DFT results

Q: What does PBE0-D3(BJ) give for the gas-phase reaction SnH3(CF3) → SnH3 + CF3?
A: The Sn-C distance to the leaving ligand in the reactant is 2.206 Å, the total Wiberg-Mayer bond order to the leaving ligand is 0.81, the relaxed force constant of the bond that breaks is 192 N/m, the Bader charge on the leaving ligand in the reactant is -0.48 e and the electronic dissociation energy to unrelaxed fragments is 291 kJ/mol.

Task: estimate the PBE0-D3(BJ) result for the gas-phase reaction SnMe3(OMe) → SnMe2(OMe) + Me.
Answer: Sn-C distance to the leaving ligand in the reactant 2.142 Å, total Wiberg-Mayer bond order to the leaving ligand 0.86, relaxed force constant of the bond that breaks 213 N/m, Bader charge on the leaving ligand in the reactant -0.38 e and electronic dissociation energy to unrelaxed fragments 327 kJ/mol

Task: estimate the PBE0-D3(BJ) result for the gas-phase reaction SnH3(nPr) → SnH3 + nPr.
Answer: Sn-C distance to the leaving ligand in the reactant 2.149 Å, total Wiberg-Mayer bond order to the leaving ligand 0.91, relaxed force constant of the bond that breaks 210 N/m, Bader charge on the leaving ligand in the reactant -0.34 e and electronic dissociation energy to unrelaxed fragments 309 kJ/mol

Q: What does PBE0-D3(BJ) give for the gas-phase reaction SnH3Me → SnH3 + Me?
A: The Sn-C distance to the leaving ligand in the reactant is 2.140 Å, the total Wiberg-Mayer bond order to the leaving ligand is 0.93, the relaxed force constant of the bond that breaks is 218 N/m, the Bader charge on the leaving ligand in the reactant is -0.36 e and the electronic dissociation energy to unrelaxed fragments is 328 kJ/mol.

Q: What does PBE0-D3(BJ) give for the gas-phase reaction SnMe3Et → SnMe3 + Et?
A: The Sn-C distance to the leaving ligand in the reactant is 2.159 Å, the total Wiberg-Mayer bond order to the leaving ligand is 0.86, the relaxed force constant of the bond that breaks is 204 N/m, the Bader charge on the leaving ligand in the reactant is -0.38 e and the electronic dissociation energy to unrelaxed fragments is 310 kJ/mol.